First-principles data

| compound | space group | case | method | remark | average electron effective mass [mₑ] | expt. |
|---|---|---|---|---|---|---|
| ordered In0.5Ga0.25Al0.25P | R3m | - | GGA-PBEsol | - | 0.10 | - |
| ZnMgSi$_{2}$O$_{6}$ | Cm | -1% axial strain in the [010] direction | GGA-PBEsol | - | 0.38 | - |
| PbTiBa$_{2}$O$_{6}$ | Amm2 | under biaxial strain of -1.5% in the (001) plane | GGA-PBE | - | 0.90 | - |
| AlScLa$_{2}$O$_{6}$ | I4/m | under biaxial strain of +1% in the (001) plane | r²SCAN | - | 0.70 | - |
| GaB$_{7}$N$_{8}$ | Imm2 | at a pressure of 1.5 GPa | LDA | - | 0.51 | - |
| CdZnS2 | Cm | +1.8% shear strain between [100] and [010] | GGA-PBE | - | 0.16 | - |
| Li$_{3}$PS$_{2}$Se$_{2}$ | Fmm2 | -3% axial strain in the [001] direction | rSCAN | - | 0.61 | - |
| SnZrPb$_{2}$O$_{6}$ | I4/m | - | GGA-PBEsol | - | 0.31 | - |
| monoclinic soda ash | - | - | r²SCAN | - | 0.62 | - |
| α-alane (aluminium hydride) | - | under biaxial strain of -1.6% in the (0001) plane | LDA | - | 0.31 | - |
| scandium niobate | P$\bar{4}$m2 | - | GGA-PBE | doubtful | 0.63 | - |
| molybdenum(IV) sulfide | - | ultrathin sheet, ε = +3% along the shortest lattice translation, zero transverse strain | GFN1-xTB (tight binding) | - | 0.52 | - |
| BaSrTi2O6 | Cm | +4.5% shear strain between [100] and [010] | optB86b-vdW | - | 0.65 | - |
| GaInCu$_{2}$O$_{4}$ | P$\bar{3}$m1 | ε = +2% along [0001], all other strain components zero | GGA-PBEsol | - | 0.44 | - |
| lithium niobite | P6$_{3}$/mmc | at a pressure of 3 GPa | LDA | - | 1.59 | - |
| BiCa$_{6}$SbN$_{2}$ | Fm$\bar{3}$m | - | LDA | doubtful: the gap is so narrow that the bands may be inverted | 0.09 | - |
| AlGaB2N4 | Amm2 | - | LDA | - | 0.48 | - |
| cubic BaTiO3 | Pm-3m | -2.4% biaxial strain in the (001) plane | GGA-PBEsol | - | 0.56 | unstrained BaTiO3 (phase not stated): electron mass 10 m_e (smallest effective mass, slightly oxygen-deficient) |
| 3R-tungsten disulphide | - | under biaxial strain of -1.2% in the (0001) plane | PBE+D3(BJ) | - | 0.49 | - |
| Zn5S4Se | Imm2 | - | r²SCAN | - | 0.18 | - |
| titania | Fd$\bar{3}$m | under biaxial strain of +1.2% in the (001) plane | GGA-PBEsol | - | 0.93 | unstrained TiO2 (anatase, I41/amd): electron mass 1 m_e (approximate) |
| AuTeI | P2$_{1}$/c | - | PBE+D3(BJ) | - | 0.70 | - |
| Ag2GaAlS4 | I-4 | - | GGA-PBEsol | - | 0.18 | - |
| Bi$_{4}$Te$_{3}$Se$_{3}$ | - | ultrathin sheet, ε$_{biax}$ = +2.25% in plane | RPBE | - | 0.10 | - |